Calculated properties

DFT-r2SCAN predicts that a (0001) slab of trigonal Dy₂O₂(CN₂) [P3̄m1] (O termination above Dy) has a surface energy σ of 1.09 J/m2.
r2SCAN+rVV10 predicts that a (010) slab of orthorhombic BaFe₂Se₃ [Pmc2₁] (Se termination above Se and 2 Fe) has a surface energy σ of 0.59 J/m2.
DFT-r2SCAN gives a (112̄1) slab of hexagonal SrPt₃Al₂ [P6/mmm] (a half layer of Pt termination above SrPt₂Al₂) a surface energy σ of 1.38 J/m2.
r2SCAN+rVV10 predicts that a (011) slab of monoclinic Ba₂P₂S₆ [P2₁/c] (BaS termination above S) has a surface energy σ of 0.34 J/m2.
DFT-r2SCAN gives a (101) slab of tetragonal Th₂N₂Te [I4/mmm] (Th termination above N) a surface energy σ of 1.10 J/m2.
r2SCAN+rVV10 gives a (101̄) slab of monoclinic LiBa₂GaS₄ [P2₁/m] (Li termination above Ba) a surface energy σ of 0.47 J/m2.
r2SCAN+rVV10 predicts that a (010) slab of monoclinic BaPd₂SnBi [P2₁/m] (BaPd₂SnBi termination above BaPd₂SnBi) has a surface energy σ of 0.92 J/m2.
r2SCAN+rVV10 gives a (110) slab of tetragonal CdAs₂ [I4₁22] (a half layer of Cd termination above 2 As) a surface energy σ of 0.74 J/m2.